First-principles data

Mo(CO)6 adsorbed on a full inhibitor layer of butylphosphonic acid (bound by BuPO3H2 + OH* → PC4H10O3* + H2O; 3.4 per nm²) on OH-terminated amorphous SiO<sub>2</sub> (4.1 OH nm⁻²) (1.45 nm² cell, gas at 10 Pa) was studied in transition-state theory on ωB97M-V//r2SCAN+rVV10 (remark: not checked against measurements; one patch of a glass that a learned potential made; the slab has a lower form; with estimated vibrations), where its log10 of the equilibrium fractional coverage by the intact molecule at 250 °C, ignoring reactions equals -5.8. W(CO)6 adsorbed on pristine W(110) (1.13 nm² cell, gas at 10 Pa) was studied in transition-state theory on r2SCAN+rVV10 (remark: the adsorbed molecule has a nearly broken bond), where its log10 of the equilibrium fractional coverage by the intact molecule at 250 °C, ignoring reactions equals 0.0. RuO4 adsorbed on a full inhibitor layer of butanal (bound by butanal → C4H7O* + ½ H2; 3.8 per nm²) on pristine Ru(0001) (1.57 nm² cell, gas at 10 Pa) was studied in transition-state theory on optB88-vdW//r2SCAN+rVV10 (remark: not checked against measurements; it binds more strongly between the inhibitors; the adsorbed precursor is ionized, so this holds only at about one per cell; with estimated vibrations), where its log10 of the equilibrium fractional coverage by the intact molecule at 250 °C, ignoring reactions equals -1.7. Bis(cyclopentadienyl)dihydridomolybdenum adsorbed on a full inhibitor layer of aniline (bound by aniline + OH* → C6H6N* + H2O; 4.5 per nm²) on amorphous Al2O3 with 7.2 OH per nm² (1.11 nm² cell, gas at 10 Pa) was studied in transition-state theory on HSE06-D3(BJ)//r2SCAN+rVV10 (remark: not checked against measurements; one patch of a glass that a learned potential made; the slab has a lower form; with estimated vibrations), where its log10 of the equilibrium fractional coverage by the intact molecule at 250 °C, ignoring reactions equals -8.7. Isopropanol adsorbed on amorphous Si<sub>3</sub>N<sub>4</sub>, surface groups: 4.3 NH<sub>2</sub>/nm² + 4.3 NH/nm² (1.16 nm² cell, gas at 10 Pa) was studied in transition-state theory on rev-vdW-DF2//r2SCAN+rVV10 (remark: not checked against measurements; one patch of a glass that a learned potential made; the slab has a lower form), where its log10 of the equilibrium fractional coverage by the intact molecule at 250 °C, ignoring reactions equals -5.3. Within transition-state theory on rev-vdW-DF2//r2SCAN+rVV10, dichlorobis(cyclopentadienyl)hafnium adsorbed on a full inhibitor layer of acetylacetone (enol) (bound by Hacac → C5H7O2* + ½ H2; 2.7 per nm²), less one molecule per cell, on bare Cu(111) (1.48 nm² cell, gas at 10 Pa) (remark: not checked against measurements; the inhibitors move aside, over an unknown barrier; with estimated vibrations) is found to have a log10 of the equilibrium fractional coverage by the intact molecule at 250 °C, ignoring reactions of -6.6. Within transition-state theory on ωB97M-V//r2SCAN+rVV10, HfI4 adsorbed on a full inhibitor layer of butanethiol (bound by BuSH + OH* → C4H9S* + H2O; 3.3 per nm²) on OH-terminated amorphous HfO<sub>2</sub> (6.7 OH nm⁻²) (1.19 nm² cell, gas at 10 Pa) (remark: not checked against measurements; one patch of a glass that a learned potential made; with estimated vibrations) is found to have a log10 of the equilibrium fractional coverage by the intact molecule at 250 °C, ignoring reactions of -0.2. MoO2Cl2 adsorbed on a full inhibitor layer of diethyl sulfide (bound by Et2S → C2H5S* + C2H5*; 2.6 per nm²) on bare Mo(110) (1.54 nm² cell, gas at 10 Pa) was studied in transition-state theory on r2SCAN+rVV10 (remark: not checked against measurements; the inhibitors move aside, over an unknown barrier; with estimated vibrations), where its log10 of the equilibrium fractional coverage by the intact molecule at 400 °C, ignoring reactions equals 0.0. Tetrakis(dimethylamido)hafnium adsorbed on a full inhibitor layer of (dimethylamino)trimethylsilane (bound by SiMe3(NMe2) + H* → SiC3H9* + C2H7N; 2.5 per nm²) on non-crystalline RuO<sub>2</sub> skin on Ru(0001) carrying 3.8 OH groups per nm² (native oxide of ruthenium, modelled) (1.57 nm² cell, gas at 10 Pa) was studied in transition-state theory on rev-vdW-DF2//r2SCAN+rVV10 (remark: not checked against measurements; its electronic state is in doubt; one patch of a glass that a learned potential made; with estimated vibrations), where its log10 of the equilibrium fractional coverage by the intact molecule at 250 °C, ignoring reactions equals -10.2. WCl5 adsorbed on a full inhibitor layer of acetylacetone (enol) (bound by Hacac → C5H7O2* + ½ H2; 3.4 per nm²), less one molecule per cell, on bare TiN(100) (1.78 nm² cell, gas at 10 Pa) was studied in transition-state theory on rev-vdW-DF2//r2SCAN+rVV10 (remark: not checked against measurements; with estimated vibrations), where its log10 of the equilibrium fractional coverage by the intact molecule at 400 °C, ignoring reactions equals 0.0.